Calculated properties

hydroxylated monoclinic HfO<sub>2</sub>(-111) surface bearing 2.3 terminal OH and 2.3 bridging OH per nm², reaction O-H* + NbF5 → O-NbF4* + HF (first ligand exchange), in-plane supercell area of 1.31 nm² | r²SCAN+rVV10 | highest occupied level of the slab relative to the vacuum level after the reaction and removal of any gaseous product -7.57 eV | slab LUMO energy relative to vacuum after the reaction step (any gaseous product removed) -3.70 eV | net change over the step in the simulation cell's out-of-plane dipole (positive outwards, initial surface to final surface, any gas-phase product removed) -0.39 e Å
α-aluminium oxide, complex formed by an O vacancy and C at the Al position, N↑ − N↓ equivalent to 0 μB at q = +1 and 1 μB at q = 0, higher-lying local minimum at q = +1 | HSE06 (remark: it has rearranged away from the named sites; one charge is never the lowest (negative U); such energies were too low in their lab check) | vertical photoluminescence energy for electron capture at charge +1 2.36 eV | vertical photoionisation energy for electron release from charge state 0 5.90 eV | classical (Franck-Condon) emission energy for radiative hole capture at charge 0 2.22 eV | vertical optical ionization energy, hole to the valence band, initial charge state +1 5.75 eV
hydroxylated (0001) surface of wurtzite ZnO with 5.6 bridging OH groups per nm², Si atom (in C3H9Si; bonded to 3 C, and to O of the surface) of reacted SiHMe3 (split into C3H9Si (on O) and H (on Zn)), at a coverage of 0.92/nm² | HSE06 ΔSCF on r²SCAN+rVV10 geometries (remark: its lab check passed, but had no case like this; the slab has an unscreened polarization field; the slab's own field lowers the top's lines by roughly 0.2 eV against the substrate's; other products may be lower) | Si 2p3/2 BE (vs. E<sub>vac</sub> of the adsorbate-free surface, one-point calibration to experiment) 103.42 eV
germanium in Fd-3m, no. 227, Lomer edge dislocation with an N interstitial, Burgers vector 1/2⟨110⟩, line along ⟨110⟩, glide plane (001), core structure: 5/7 ring, one defect per 16.1 Å of line | HSE06 on r²SCAN geometries (remark: the same calculation in r2SCAN missed its lab check in Si; may be much too strong, as the cell's other dislocations add to the shear; an electronic state is unsure; the crystal between the cell's cores is strongly sheared) | binding energy to the dislocation (positive = attractive) at a Fermi level 0.05 eV above the VBM 1.46 eV | binding energy to the dislocation (positive = attractive) at a Fermi level 0.14 eV above the VBM 1.46 eV
2H-aluminium nitride, complex formed by Li at the Al position and Hf at the Al position, ground-state structure at each charge state q | HSE06 (remark: not checked against measurements) | Fermi level above E<sub>V</sub> at which the stable charge state changes between +1 and 0, for a hydrostatic volume change of -1.5% 0.690 eV | Fermi level above E<sub>V</sub> at which the stable charge state changes between +1 and 0, for a hydrostatic volume change of +1.5% 0.717 eV | Fermi level above E<sub>V</sub> at which the stable charge state changes between +1 and 0, with -2% biaxial strain in the (001) plane 0.877 eV | Fermi level above E<sub>V</sub> at which the stable charge state changes between +1 and 0, with +2% biaxial strain in the (001) plane 0.542 eV | defect level E(+1/0) − E<sub>v</sub> in the most stable orientation, uniaxially stressed along [100] to -1% strain 0.730 eV | defect level E(+1/0) − E<sub>v</sub> in the most stable orientation, uniaxially stressed along [100] to +1% strain 0.666 eV
SiH<sub>2</sub>Cl<sub>2</sub> adsorbed on the (100) face of CoSi terminated by both cobalt and silicon and already bearing 13.7 silicon adatoms per square nanometer, in-plane cell area 1.17 nm² | rev-vdW-DF2 (remark: this method missed its lab check on clean surfaces) | adsorption energy, with more negative values meaning stronger binding -0.41 eV
SiH<sub>3</sub>N(CH<sub>3</sub>)<sub>2</sub> + PH<sub>3</sub> → PH<sub>2</sub>SiH<sub>3</sub> + HN(CH<sub>3</sub>)<sub>2</sub> (gas-phase protonolysis) | CCSD(T)//ωB97X-D3(BJ) (remark: the same calculation in ωB97M-V missed its lab check on activation energies) | 298 K activation enthalpy for the singlet channel measured from the separated-reactant asymptote 130.9 kJ mol⁻¹
otherwise clean Ge(001)-2×1 in which the first atom's dimer partner is one Ga atom, reaction Cl* + H* → HCl(g) (recombinative desorption) at neighbouring atoms of two dimers in one row (Ge-Cl and Ge-H), A = 2.56 nm² per surface cell | r²SCAN+rVV10 | ZPE contribution to the reaction energy, taken to the separated products -0.06 eV
a-In-Ga-O (cation ratio In:Ga = 1:2), Ga atom (bonded to 4 O; 3.58 Å from the defect) at interstitial H (charge -1; as H on metal; nearest metals Ga at 1.7 Å, Ga at 1.9 Å, In at 3.3 Å, Ga at 3.4 Å and Ga at 3.4 Å) | HSE06 on r²SCAN geometries (remark: such values missed their lab check; a learned potential made the glass; usually not the lowest form at this charge) | ⁷¹Ga QCC (C_Q) 14.7 MHz
TiN(111)/o-Hf<sub>0.5</sub>Zr<sub>0.5</sub>O<sub>2</sub>/TiN(111) capacitor with 5.6 excess O atoms/nm², O atom (bonded to 1 Hf at 2.07 Å and 3 Ti at 2.09 to 2.34 Å; 2.9 Å from the defect's centre; 1.3 Å outside the electrode's outer plane that the polarization points towards) at Cl on N's site (0.9 Å into the electrode from the electrode's outer plane that the polarization points towards) in a stack | PBEsol ΔSCF on r²SCAN geometries (remark: atoms' shifts narrowly missed their lab check; one small model of the interface; the oxide has a head-to-head domain wall; the shift's zero is unsure by a few tenths of an eV) | O 1s XPS shift relative to the mean line of pristine orthorhombic-phase Hf<sub>0.5</sub>Zr<sub>0.5</sub>O<sub>2</sub>, 3 to 5.5 Å from the metal -0.36 eV | initial-state part of the O 1s shift (relative to the mean line 3 to 5.5 Å from the metal in the orthorhombic Hf0.5Zr0.5O2 without the defect) 0.19 eV | final-state (screening) part of the O 1s shift (relative to the mean line 3 to 5.5 Å from the metal in the orthorhombic Hf0.5Zr0.5O2 without the defect) -0.55 eV
amorphous Si3N4 with 4.3 NH2 and 4.3 NH per nm², etch step (*N)2SiF2 + HCl(g) → (*N)SiClF2 + *NH (HCl breaking the Si-N back bond; once the site has reacted with 1 HF), at the Si that starts bonded to F at 1.59, F at 1.60, N at 1.71 and N at 1.73 Å, whose 1.71 Å bond breaks, 1.16 nm² cell | r²SCAN+rVV10 (remark: one patch of a glass that a learned potential made; one site of one small amorphous model; the surface is metastable, as it has a lower form) | slab HOMO energy vs. vacuum before the reaction step -5.00 eV | E<sub>LUMO</sub> − E<sub>vac</sub> of the slab before reaction -1.09 eV
ZrSiO4 in I41/amd, interstitial Pd | DD-RSH-CAM (remark: a further charge may be stable; a lower state may be missing; this method missed its lab check) | most positive thermodynamically stable charge state 4 e
the product complex of the gas-phase abstraction Nb(CH3)3Cl2 + OH → Nb(CH2)(CH3)2Cl2 + H2O, doublet | ωB97X-D3(BJ) | ΔS(298 K, 1 bar) relative to separated reactants -128.0 J/(mol K) | Nb···O separation in the additional bonding contact between the reactants 2.41 Å | MBO(Nb–O) for the additional bond between reactants 1 and 2 0.30 | overall charge on the first reactant's atoms by Hirshfeld (stockholder) partitioning 0.01 e | net spin population (α − β) on the first reactant moiety 1.00
single Y atom on free-standing ML 1H-MoSe<sub>2</sub> with a pair of nearest-neighbour vacant Se columns | r²SCAN+rVV10 (remark: not checked against measurements; a trap on the path costs more to leave; the highest hop lies on one face, not in the crossing; leaving the opening costs more) | activation energy for penetration of the sheet from the site where it lands 0.74 eV
wet-etch step in which HF and H<sub>3</sub>O⁺ in water jointly break the Si-O bond of the SiGe cluster model Si(GeH<sub>3</sub>)<sub>3</sub>-OH, microsolvated by 3 additional H2O, c(preassociated etchant) = 1 mol/L, associative path | r²SCAN-D4/SMD//B3LYP-D4 (remark: this method missed its lab check) | G<sub>rel</sub> of the reactant complex (RC) at 25 °C, with the infinitely separated reactants set to zero 20.2 kJ mol⁻¹ | G(TS1) − G(separated reactants) for Si–F bond formation with H transfer at 25 °C 48.2 kJ mol⁻¹ | Gibbs free energy change for forming the intermediate adduct from the separated reactants at 25 °C 45.7 kJ mol⁻¹ | Gibbs free energy of the product complex relative to the separated reactants at 25 °C 11.6 kJ mol⁻¹
the reaction Ir(EtCp)(cod)* → Ir(cod)* + (EtCp)* on Ir(211), cod: 1,5-cyclooctadiene | harmonic transition-state theory on RPBE//rev-vdW-DF2 (remark: an adsorbate's ring lies on the surface, and has nearly left its metal) | log10(k<sub>f</sub>/s⁻¹) at 200 °C 12.1 | log10(k<sub>f</sub>/s⁻¹) at 300 °C 12.4 | log10(k<sub>f</sub>/s⁻¹) at 400 °C 12.7
cubic gallium(III) arsenide, interstitial Mo atom, net magnetization 2 μB (q = +2), 1 μB (q = +1) | HISS + one-dimensional multiphonon theory with HSE06 coupling (remark: from an extrapolated curve; such values missed their lab check badly, and real capture can be far faster) | direct non-radiative multiphonon capture cross-section for holes at 300 K, defect initially in charge state +1 3.4e-18 cm²
silicon nitride wet-etch step in which two HF molecules cleave the Si-N bond of the model cluster Si(NH<sub>2</sub>)F<sub>2</sub>-NHSiH<sub>3</sub> in water, 3 additional explicit water molecules, 1 M preassociated etchant, alternative associative pathway, not the lowest path found | r²SCAN-D4/SMD//B3LYP-D4 (remark: this method missed its lab check; rough, as a constrained structure stands in for a saddle; ωB97M-V's Si-N barriers are far below those from measured etch rates) | activation free energy at 25 °C (largest rise from the reactants or any earlier minimum) 50.4 kJ mol⁻¹
rhombohedral Bi2Te3 in R-3m, N on Te's site, on the 6c site with 3 Bi + 2 Te neighbours at a mean 3.36 Å, in the growth that favours it most, with chemical potentials relative to the elements of -1.03 eV for N and -0.45 eV for Te | r²SCAN+rVV10 with HSE06 band edges (remark: not checked against measurements) | E<sub>f</sub>(q = +1, E<sub>F</sub> = E<sub>VBM</sub>) 4.03 eV | E<sub>f</sub>(q = -1, E<sub>F</sub> = E<sub>VBM</sub>) 3.67 eV | energy of defect formation with the Fermi level at the gap centre 3.24 eV
diamond cubic elemental silicon in Fd-3m, no. 227, complex formed by Te at a substitutional site and Te at a substitutional site, charge +1, spin 1/2, about C3v symmetry, nucleus: Si with 3 Si at 2.33 to 2.35 Å and 1 Te at 2.57 Å, 4.88 Å from the atom with the most spin, mean of 3 alike | PBEsol on HSE06 geometries (remark: probably depends on the cell's size) | net unpaired spin inside the atomic Voronoi polyhedron 0.012 electrons
wolfram in Pm-3n, no. 223, Rh at a substitutional site, most stable of the symmetry-inequivalent sites | r2SCAN (remark: not checked against measurements) | solution energy of Rh relative to bulk Rh -0.05 eV
thermal ALD of CoSi2 on Co/Si-terminated CoSi2(110) from CoCl2, then SiH2I2, doses: 10 Pa for 2 s then 100 Pa for 10 s, with 5 s purges | a mean-field microkinetic model on optB88-vdW//rev-vdW-DF2 (worse than guessing on published processes) (remark: this model missed its lab check; growth may be false or begin too cold, as the functionals may put it too far downhill; growth from the precursor alone may be false; some by-products' volatility is assumed; unlimited, CVD-like growth from an endless supply of gas, off the film's composition) | net Co gain per ALD cycle at a substrate temperature of 400 °C 4.2 atoms/nm² | net Si gain per ALD cycle at a substrate temperature of 400 °C 0.47 atoms/nm²
wurtzite gallium(III) nitride in P6<sub>3</sub>mc, no. 186, complex formed by a Ga vacancy and Sn at the Ga position, charge 0, spin 1, about Cs symmetry, nucleus: Ga with 4 N at 1.92 to 1.95 Å, 1.93 Å from the atom with the most spin, mean of 2 alike | HSE06 | ⁶⁹Ga nuclear quadrupole coupling eQV_zz/h 10.4 MHz | asymmetry parameter of the electric-field-gradient (EFG) tensor 0.88 | net unpaired spin inside the atomic Voronoi polyhedron -0.002 electrons | integrated s spin density inside the atomic PAW sphere -0.006 electrons | N<sub>p</sub>↑ − N<sub>p</sub>↓ in the atom's PAW sphere -0.011 electrons | d-projected spin magnetization within the atom's PAW sphere 0.010 electrons
amorphous InGaZnO<sub>4</sub> containing an O_i defect, site-averaged | HSE06 + transition-state theory with r²SCAN prefactors (remark: a learned potential made the glass; not checked against measurements; it may sooner change its charge at some sites; a lower hop is often missed) | log10 of the excess oxide-ion jump frequency per second via the lowest-barrier path, q = -2, at 100 °C 0.6 | log10 of the excess oxide-ion jump frequency per second via the lowest-barrier path, q = -2, at 250 °C 4.2 | log10 of the excess oxide-ion jump frequency per second via the lowest-barrier path, q = -2, at 400 °C 6.2
a-In-Ga-O (cation ratio In:Ga = 2:1), In atom (with a share of the trapped electrons; neighbours O at 2.15, 2.22, 2.23 and 2.55 Å; nearest metal In at 3.05 Å; 1.82 Å from the defect) at an O vacancy with one H 4.3 Å away (charge -1; as H on metal; the missing O was bonded to 2 In and 1 Ga; the metals nearest to the vacant site are In at 1.8 Å, In at 2.0 Å, In at 2.2 Å, In at 2.3 Å and In at 3.8 Å) | LAK on r²SCAN geometries (remark: such values missed their lab check, which had only other elements; a learned potential made the glass; it may ionize in a larger cell; metals trap two of the electrons, and in HSE06 such forms are almost never as stable as charge +1) | ¹¹⁵In quadrupole coupling C_Q (eQV_zz/h) 321 MHz | EFG tensor asymmetry 0.70
AlN (P63mc) with C on 1.39% of the Al sites (6.7×10²⁰ cm⁻³), periodic array of neutral dopants, at the undoped r2SCAN lattice, site symmetry m | r2SCAN (remark: not checked against measurements; another form is close in energy, and other methods may prefer it) | mean Δa/a<sub>0</sub> (free cell) -0.136 % | c-axis lattice strain upon cell relaxation -0.279 % | strain ⊥ c expected on cell optimisation -0.065 % | ratio of linear lattice strain to dopant concentration, ε/N -2.04 Å³ | calculated lattice-strain contribution to the doping-induced band gap change 0.026 eV
non-crystalline In–Ga–Zn oxide with [In]:[Ga]:[Zn] = 5:1:6, O atom (of a hydroxyl; neighbours Zn at 2.01 Å (which has 4 O), In at 2.21 Å (6 O), In at 2.22 Å (6 O); H at 0.984 Å; 0.98 Å from the defect) at interstitial H (charge +1; as a hydroxyl; nearest metals Zn at 2.4 Å, Ga at 2.5 Å, In at 2.7 Å, In at 2.7 Å and In at 3.0 Å), 1 eV smearing, energy calibration from the experimental ZnO peak position | r²SCAN with a full core hole (remark: not checked against measurements; a learned potential made the glass; includes a lasting rearrangement of the glass) | cross-section at the top of the only O K-edge NEXAFS peak 1.45 Mb
Ti in P63/mmc, free-standing 1.78 nm thick (10-10) film, 14 atomic layers, both faces Ti-terminated and cut 0.85 Å above the next layer | PBEsol on rescaled r²SCAN geometries (remark: functionals differ widely on its moments) | maximum atomic magnetic moment 0.26 Bohr magnetons | algebraically smallest magnetic moment on any atom (largest moment defined as positive) -0.02 Bohr magnetons | summed site magnetic moments Σm_i per 14-atom cell 0.84 Bohr magnetons
Mg substituting for one N atom 2.4 Å below the N-terminated (10-11) surface of TaN in the ε phase, Mg displaced from the lattice site after relaxation | BEEF-vdW on rescaled rev-vdW-DF2 geometries (remark: the same calculation in rev-vdW-DF2 missed its lab check on pure metals; metastable, as the impurity lies over 1 eV lower away from the site; reference state: metastable, as a structure with a displaced host atom lies over 1 eV lower) | segregation energy relative to the equivalent site 4.8 Å below the surface (negative if this site is favored) -1.78 eV
bare Rh(111), ordered monolayer of the amine C8H19N (R-NH2 → RNH2*, R = octyl), 5.36 molecules per nm², 1 per cell | r²SCAN+rVV10 on rev-vdW-DF2 geometries (remark: this kind of calculation missed its lab check; such changes were mostly too negative) | work function change upon coating -3.41 eV
diamond (carbon), complex formed by N at a substitutional site and Mg at a substitutional site, charge 0, spin 1/2, about Cs symmetry, nucleus: C with 4 C at 1.52 to 1.55 Å, 2.29 Å from the atom with the most spin | HSE06 | ¹³C hyperfine tensor eigenvalue with the smallest absolute value 25.7 MHz | ¹³C hyperfine principal value A<sub>2</sub> (intermediate in magnitude) 26.1 MHz | ¹³C hyperfine principal value A<sub>zz</sub> (largest in magnitude) 42.0 MHz | core contribution to A<sub>iso</sub>(¹³C) -5.16 MHz
orthorhombic Pca2_1 Hf<sub>0.5</sub>Zr<sub>0.5</sub>O<sub>2</sub> with Al and Gd on 3.12% and 3.12% of the cation sites and compensating V_O on 1.56% of the O sites, σ = 0, one Hf<sub>15</sub>Zr<sub>15</sub>AlGdO<sub>63</sub> SQS supercell, coherent polarization reversal with polar/spacer layer exchange | r²SCAN+rVV10 (remark: not checked against measurements) | energy of the switched state referenced to the as-built state, dopants staying on the same sites 22.2 meV per formula unit | spontaneous polarisation along c, taken as half the switched charge 46.7 μC/cm²